Crystal & Symmetry & System & Theory & Remark & Binding energy of interstitial C to the vacancy (positive if they attract, without zero-point energy) [eV] & Binding energy of interstitial C to the vacancy (positive if they attract, with zero-point energy from r2SCAN) [eV] \\
\hline
Nb$_2$N (diniobium nitride) & #162 & C at a vacancy trap on the Nb sublattice, 5 Nb and 2 N around the carbon atom & RPBE on rescaled r2SCAN geometries & not checked against measurements; the lowest interstitial has a host atom off its site, which may take a high barrier to reach; in the undisturbed crystal it would dissolve less, bind to vacancies more strongly and perhaps move faster; a site further from the vacancy may bind it more & -0.02 & -0.02 \\
PtAl$_2$ (platinum dialuminide) & #225 & C at a vacancy trap on the Al sublattice, C surrounded by 4 Al and 1 Pt, with matrix Pt pushed off the regular sites & RPBE on rescaled r2SCAN geometries & not checked against measurements; the lowest interstitial has a host atom off its site, which may take a high barrier to reach; in the undisturbed crystal it would dissolve less, bind to vacancies more strongly and perhaps move faster & 0.56 & 0.55 \\